{"formula": "amorphous InGaZnO4 (a-InGaZnO4)", "case": "O atom (neighbours In at 2.08 Å (which has 5 O), In at 2.11 Å (5 O), In at 2.14 Å (6 O)), melt-quench model no. 4, without defects", "xc": "r2SCAN", "remark": "not checked against measurements; a learned potential made the glass", "initial-state ΔBE(O 1s) vs. the O mean in the defect-free film [eV]": -0.42}